Simulation summary

Crystal & Space group & Case & Method & Remark & Result \\
\hline
(001) Y7LaO12 surface & C2/c, No. 15 & Y4O6-terminated, with O beneath, from the bulk band edges & HSE06 & - & electron affinity (EA) 0.23 eV \\
(001) BeCd3Te4 surface & I-42m, No. 121 & terminated by a half layer of Cd, with 2 Te beneath, from the bulk band edges & HSE06 & - & ionization potential (IP) 5.38 eV \\
(010) MoInO4 surface & Cmmm, No. 65 & O-terminated, with InMoO2 beneath, from the bulk band edges & HSE06 & - & electron affinity (EA) 4.50 eV \\
CrH2P3O10·2H2O & P2/c & - & r2SCAN+U+rVV10 & - & energy above the convex hull 9 meV/atom; density ρ 2.54 g/cm³ \\
HgMg2Te3 & Cc, No. 9 & Al at the Mg position (Al_Mg), site 4a at 0 0.08 0 & DD-RSH-CAM & - & transition level (+/-) above Ev 2.33 eV; transition level (+/-) below Ec 0.23 eV \\
(011) ZnSb2F12 surface & P-1, No. 2 & F-terminated, with F and F beneath & r2SCAN+rVV10 & - & occupied surface-state energy relative to the VBM 0.65 eV; directionally averaged tensile surface stress 0.3 N/m \\
Cu2CoF8 & P-1 & - & r2SCAN+U+rVV10 & - & calculated band gap 0.31 eV \\
α-PtO2 & P6_3mc, No. 186 & Pt self-interstitial (Pt_i) & r2SCAN+rVV10 with HSE06 band edges & further charges may be stable & no. of unpaired electrons for defect charge +3 1; no. of unpaired electrons for defect charge +2 2; no. of unpaired electrons for defect charge +1 1; no. of unpaired electrons for defect charge 0 0.00 \\
(010) Rh7Zr3Si4 surface & C2/m, No. 12 & Rh7Zr3Si4-terminated, with Rh7Zr3Si4 beneath & r2SCAN & - & directionally averaged tensile surface stress 1.8 N/m \\
Ba4HfRu3O12 & R-3m & (10-11) surface, ending in Hf over Ba, from the bulk band edges & HSE06 & - & ionization potential (IP) 4.79 eV \\
MgCdTe2 & R3m & interstitial H & r2SCAN+rVV10 with HSE06 band edges & - & transition level (+/-) above Ev 1.07 eV; transition level (+/-) below Ec 1.15 eV \\
(100) cotunnite-type PbBr2 surface & Pnma, No. 62 & Br-terminated, with Br and Pb beneath, from the bulk band edges & r2SCAN+rVV10 & - & ionization potential (IP) 7.36 eV \\
CdMg2Te3 & Cc, No. 9 & Li at the Cd position (Li_Cd), in the growth that favours it most & r2SCAN+rVV10 with HSE06 band edges & further charges may be stable & formation energy in the +1 charge state with the Fermi level at the valence band maximum 1.22 eV; formation energy in the 0 charge state with the Fermi level at the valence band maximum 0.99 eV; formation energy in the -1 charge state with the Fermi level at the valence band maximum 1.55 eV \\
ordered Cd0.5Zn0.5Te & I-42d, No. 122 & Te-on-Zn antisite defect (Te_Zn), in the growth that favours it most & r2SCAN+rVV10 with HSE06 band edges & - & E_form (EF at midgap) 1.69 eV \\
Zr4GeN2 & Cmcm & (100) surface, ending in Zr4GeN2 over Zr4GeN2 & r2SCAN & - & directionally averaged tensile surface stress 1.6 N/m \\
(10-1) MnNaF4 surface & P2_1/c, No. 14 & F-terminated, with F and NaMn beneath & r2SCAN+U & - & occupied surface-state energy relative to the VBM 0.20 eV; lowest empty surface level below the bottom of the conduction band 0.24 eV; directionally averaged tensile surface stress 0.6 N/m \\
trirutile Li2GeF6 & - & F-site vacancy (V_F), site 4f at 0.28 0.28 0 & HSE06 & - & donor level (+/0) above Ev 5.73 eV; donor level (+/0) below Ec 3.08 eV; acceptor level (0/-) above Ev 6.00 eV; acceptor level (0/-) below Ec 2.81 eV \\
Ba2GdCl7 & P21/c & (010) surface, ending in Ba over Cl and Cl, from the bulk band edges & HSE06 & - & electron affinity (EA) 1.12 eV \\
GaN & - & vacancy–O defect pair (V_N–O_N) & HSE06 & - & metastable transition level (4+/3+) above Ev 0.12 eV; metastable transition level (4+/3+) below Ec 3.08 eV \\
ScGe2TaO8 & I-4m2 & (321) surface, ending in O over Ge and, on the other side, ending in GeO over O & r2SCAN & - & γ_avg 1.43 J/m^2; average isotropic surface stress (positive = tensile) -0.8 N/m \\
BaThBr6 & Pmma & - & r2SCAN+rVV10 & - & E_exfol 14.7 meV Å⁻²; exfoliation energy 39 meV/atom; depth of the monolayer valence band maximum below the vacuum level 7.00 eV \\
(100) full-Heusler GaVFe2 surface & - & terminated by a half layer of Fe, with VGa beneath & r2SCAN & - & surface relaxation Δz of the outer Fe atoms (relative to the slab center, outward positive) 0.06 Å \\
orthorhombic Ba2SiO4 & Pnma, No. 62 & Ba self-interstitial (Ba_i) & HSE06 & further charges may be stable & ZPL for capture of a valence-band hole (initial charge state +1) 4.95 eV; E_rel (h⁺ capture at q = +1) 1.08 eV; vertical emission energy for radiative hole capture by the +1 state 3.87 eV; luminescence band width at room temperature for capture of a hole by the defect with charge +1 0.61 eV \\
(010) CrCaBaF7 surface & P2/c, No. 13 & terminated by a half layer of F, with 2 F beneath & r2SCAN+U & - & γ_surf 0.59 J/m^2 \\